DFT results

When electron-impact cracking of NbF₂Cl gas to NbFCl⁺ + F + 2e⁻ is calculated with B2GP-PLYP-D3(BJ)//ωB97X-D3(BJ) (remark: not checked against measurements), the thermodynamic threshold (T = 0 K) is 13.95 eV.
When gas-phase negative ion formation via e⁻ + CrOF₂ → CrOF + F⁻ is calculated with ωB97M-V//ωB97X-D3(BJ) (remark: not checked against measurements), the thermodynamic threshold (T = 0 K) is 1.53 eV.
We ran r2SCAN-D4//ωB97X-D3(BJ) on the gas-phase DEA channel Fe(CO)(NO) + e⁻ → Fe(NO)⁻ + CO (remark: not checked against measurements) and found that its thermodynamic threshold (T = 0 K) is 0.74 eV.
When the reaction AgI(g) + e⁻ → Ag⁺(g) + I⁻(g) + e⁻ is calculated with B2GP-PLYP-D3(BJ)//ωB97X-D3(BJ) (remark: not checked against measurements), the thermodynamic threshold (T = 0 K) is 7.01 eV.